Simulation summary

crystal; symmetry; case; theory; remark; conduction band minimum below the vacuum level [eV]; experiment
O3Pb2 (11-20); R-3, #148; 5.8 Å film; LDA; -; 4.93; -
ordered Mg0.25Hg0.5Zn0.25Te (11-20); R3m, #160; 11.3 Å film; r²SCAN; -; 4.06; -
Br3NiRb (10-10); P63/mmc, #194; 18.8 Å film; r²SCAN; not the ground state; 3.66; -
ordered CdSe0.2Te0.8 (100); I-4m2, #119; 4.5 Å film; r²SCAN; -; 3.51; -
RbLiCl2; P4/nmm; (100) surface, 4.7 Å film; WC; -; 1.57; -
ordered Hf0.75Ti0.25S1.25Se0.75; -; neutral Hf vacancy (VHf) (site 2 of 3) in a sheet, 36-atom cell; HISS; doubtful; 4.91; -
P2Si; -; freestanding sheet; HSE; -; 3.95; -
Li2ZrF6; P-31m; (11-20) surface, 5.0 Å film; vdW-DF2; -; 3.13; -
ordered Hf0.5Zr0.25Ti0.25Se2; C2/m, #12; freestanding sheet, 1 layer; rev-vdW-DF2; -; 5.48; -
Ruddlesden–Popper LaNaO4Ti (100); -; 3.7 Å film; r²SCAN; -; 1.87; -
4H-Ge (10-11); P63/mmc, #194; 10.9 Å film, hydrogen-capped; WC; -; 3.56; -
OSn (010); P212121, #19; 10.9 Å film; r2SCAN+D3(BJ)-ATM; -; 3.69; OSn (P4/nmm): electron affinity 3.8 eV (printed film about 4 nm thick, UPS)
Ga2SiSe; I-42d; (110) surface, 8.0 Å film; r2SCAN+rVV10; -; 4.13; -
PtSe6SnTi; P312, #149; freestanding sheet, 1 layer; LDA; -; 5.65; -
Fr4HfTe4 (110); I-42m, #121; 10.9 Å film; MS0; -; 1.64; -
BaBiCdF (100); P4/nmm, #129; 4.6 Å film; GAM; -; 3.05; -
CuSe3SrY (001); P21/m, #11; 8.7 Å film; GGA-PBEsol; -; 3.49; -
HfSe3; -; freestanding sheet; HSE; -; 4.54; -
Cs2SbTl (100); Imm2, #44; 9.2 Å film; PBEsol+D3(BJ); -; 1.22; -
BiGeLiTe3 (11-20); P3m1, #156; 6.4 Å film; GGA-PBEsol; -; 4.19; -
MnMoO6Te; P21212, #18; freestanding sheet, 2 layers; r2SCAN+rVV10; not the ground state; 4.89; -
AlFrPo2 (001); C2/c, #15; 12.3 Å film; GGA-PBEsol; -; 3.11; -
Mo2S3Te; P2/m; sheet, 1 layer; r2SCAN+D3(BJ)+SOC; doubtful; 4.62; -
AgInP2Se6; P-31c, #163; freestanding sheet, 2 layers; HSE06+D3; -; 4.29; -
BeTe2Zn (110); I-42d, #122; 8.3 Å film; r²SCAN; -; 3.13; -
RuNbO4; P-421m; (100) surface, 9.6 Å film; r2SCAN+D3(BJ)-ATM; -; 6.30; -
Ag2O4SiZn (100); I-4, #82; 9.9 Å film; r²SCAN; -; 5.18; -
Cs2PbF2Cl2; I4/mmm; (100) surface, 7.3 Å film; GGA-PBEsol; -; 1.60; -
orthorhombic perovskite BiInO3 (010); Pna21, #33; 5.6 Å film; r2SCAN+D3(BJ); -; 2.37; -
MgO (11-20); P63mc, #186; 6.5 Å film; LDA; -; 2.96; MgO (Fm-3m): electron affinity 1 eV
ClFeO4W; P4/nmm, #129; freestanding sheet, 2 layers; rVV10; not the ground state; 6.87; -
Pb4SnTe5; I4/mmm; (001) surface, 16.0 Å film; GGA-PBEsol; -; 3.87; -